Calculated properties

We ran r2SCAN+rVV10 on SiH2(NMe2)2 adsorbed on Si(100)-(2×1), with one H on each dimer atom (coverage 0.85 per nm², intact) and found that its surface deformation energy is 0.02 eV, its deformation energy of the adsorbate is 0.01 eV, its adsorbate-surface interaction energy relative to the deformed fragments is -0.51 eV and its adsorption energy contribution from nonlocal vdW correlation is -0.39 eV.

We ran r2SCAN+rVV10 on SiH4 adsorbed on bare Ge(111), with adatoms and rest atoms (2×2) (coverage 0.60 per nm², intact) and found that its surface deformation energy is 0.00 eV, its deformation energy of the adsorbate is 0.00 eV, its adsorbate-surface interaction energy relative to the deformed fragments is -0.26 eV, its adsorption energy contribution from nonlocal vdW correlation is -0.15 eV, its zero-point vibrational energy difference upon adsorption is 0.02 eV and its highest harmonic vibrational frequency of the adsorbate is 2231 cm-1.

We ran r2SCAN+rVV10 on SiCl2 adsorbed on α-cristobalite SiO2(101) with 2.4 OSiMe3 and 2.4 OH per nm² (coverage 0.61 per nm², intact) (remark: distant slab atoms move, so it may depend on the cell's size; one of several forms of this termination; at best metastable, as a reacted form is lower in r2SCAN+rVV10) and found that its surface deformation energy is 0.38 eV, its deformation energy of the adsorbate is 0.06 eV, its adsorbate-surface interaction energy relative to the deformed fragments is -1.20 eV, its adsorption energy contribution from nonlocal vdW correlation is -0.37 eV, its zero-point vibrational energy difference upon adsorption is 0.03 eV and its highest harmonic vibrational frequency of the adsorbate is 460 cm-1.

We ran r2SCAN+rVV10 on SiMe3(NMe2) adsorbed on hydroxylated monoclinic HfO2(-111), with 2.3 terminal OH, 2.3 bridging OH and 2.3 H2O per nm² (coverage 0.76 per nm², intact) and found that its surface deformation energy is 0.35 eV, its deformation energy of the adsorbate is 0.07 eV, its adsorbate-surface interaction energy relative to the deformed fragments is -1.26 eV and its adsorption energy contribution from nonlocal vdW correlation is -0.51 eV.

When ZnEt2 adsorbed on TiN(111), with a full layer of O in the places of the next N, and H on one O in three (coverage 0.62 per nm², intact) is calculated with r2SCAN+rVV10 (remark: an idealized termination), the surface deformation energy is 0.08 eV, the deformation energy of the adsorbate is 0.36 eV, the adsorbate-surface interaction energy relative to the deformed fragments is -1.22 eV and the adsorption energy contribution from nonlocal vdW correlation is -0.41 eV.

When Hf(NEtMe)4 adsorbed on amorphous Al2O3 with 7.2 OH per nm² (coverage 0.45 per nm², intact) is calculated with r2SCAN+rVV10 (remark: one small patch, and a learned potential made the glass; the surface is metastable, as it has a lower form; at best metastable, as a reacted form is lower in r2SCAN+rVV10), the surface deformation energy is 1.05 eV, the deformation energy of the adsorbate is 1.49 eV, the adsorbate-surface interaction energy relative to the deformed fragments is -4.45 eV and the adsorption energy contribution from nonlocal vdW correlation is -0.93 eV.